Calculated properties

crystal & symmetry & case & method & remark & result \\
\hline
amorphous In-Ga-Zn oxide (In:Ga:Zn = 3:1:1) & - & O atom (bonded to 4 In; 3.66 Å from the defect) at interstitial H (charge +1; as a hydroxyl; nearest metals In at 2.6 Å, Ga at 2.7 Å, In at 2.7 Å, In at 2.8 Å and In at 2.8 Å) & HSE06 on r²SCAN geometries & such values missed their lab check; a learned potential made the glass & ¹⁷O quadrupolar coupling constant C_Q 4.24 MHz \\
a shorted capacitor of wurtzite AlN (0001) between Pt(111) electrodes & - & 8 cation planes thick, fcc Pt strained to fit the film, abrupt single-domain model, with 2/3 N added for each outermost cation at its top interface, polarized away from the top interface & LDA on r²SCAN+rVV10 geometries & not checked against measurements; an electrode reconstructed; an electrode reconstructed in the reference capacitor & top-contact Schottky barrier for electrons minus that of the stoichiometric contact 0.29 eV \\
diamond-cubic Ge & Fd-3m & Bi on Ge's site next to C on Ge's site, at the measured lattice, charge +1, C3v symmetry & DFT-HSE06 & - & average C–Ge bond length (3 bonds of the defect C, 64-site supercell, single k-point) 2.077 angstrom \\
3.7 HCl/nm² adsorbed on hydroxylated monoclinic ZrO2(001) with an initial bridging-OH coverage of 7.5 nm⁻² & - & removal of one surface atom as H2O(g), 1.07 nm² surface cell & HSE06//r²SCAN+rVV10 & not checked against measurements; an upper bound & energy cost of removal at the easiest site found, with any ligands abstracted from the surface 1.18 eV \\